Calculations on the ZnNaSb(100) surface (space group P4/nmm) (11.0-Å-thick slab) with PET-MAD-S 1.6 (machine-learned potential) yield a surface energy σ of 0.45 J/m2.

Calculations on the gamma-Ni(001) surface (6.9-Å-thick slab) with PBE (remark: doubtful: it includes the strain energy of another functional's geometry) yield a surface energy σ of 2.24 J/m2. In experiments on Ni (Fm-3m), the mean surface energy is 1.94 J/m² (at melting point, in vacuum, zero creep).

With PBE, we obtain for the InScYN3(11-20) surface (space group P3m1) (6.7-Å-thick slab) a surface energy σ of 1.78 J/m2.

With PET-OMat-S (machine-learned potential), we obtain for the (100) surface of Pt2GeSi (space group Pmn21) (5.4 Å film) a surface energy σ of 1.18 J/m2.

With MACE-MPA-0 (machine-learned potential), we obtain for the CuBa(10-10) surface (space group P63/mmc) (7.7-Å-thick slab) a surface energy σ of 0.46 J/m2.

Calculations on the hexagonal GeO2(0001) surface (5.7-Å-thick slab) with PBE (remark: doubtful: it includes the strain energy of another functional's geometry) yield a surface energy σ of 1.65 J/m2.

Calculations on the CdGeP2 chalcopyrite(110) surface (4.0-Å-thick slab) with r2SCAN (remark: doubtful: it includes the strain energy of another functional's geometry) yield a surface energy σ of 0.60 J/m2.

Calculations on the In3As2Sb(100) surface (space group I-4m2) (8.8-Å-thick slab) with PET-OMat-S (machine-learned potential) yield a surface energy σ of 0.40 J/m2.

With optB88-vdW, we obtain for the Al2RhCo(110) surface (space group P4/mmm) (4.2-Å-thick slab) (remark: doubtful: it includes the strain energy of another functional's geometry) a surface energy σ of 2.26 J/m2.

Calculations on the AlIn4P3Sb2(010) surface (space group R3m) (6.4-Å-thick slab) with r2SCAN+D4 (remark: doubtful: it includes the strain energy of another functional's geometry) yield a surface energy σ of 0.70 J/m2.

With LDA, we obtain for the A-type Y2O3(0001) surface (5.8-Å-thick slab) (remark: doubtful: it includes the strain energy of another functional's geometry) a surface energy σ of 1.12 J/m2. Experimentally, Y2O3 (cubic, Ia-3) has a mean surface energy of 1.66 J/m² (surface enthalpy).

Calculations on the Al2NiMn(110) surface (space group P4/mmm) (5.9-Å-thick slab) with PET-OMat-S (machine-learned potential) yield a surface energy σ of 1.71 J/m2.